Computed values

| crystal | symmetry | case | theory | ionization potential [eV] |
|---|---|---|---|---|
| RbKCaH4 | No. 107 | (100) surface, 4.4 Å thick film | HSE06 | 4.78 |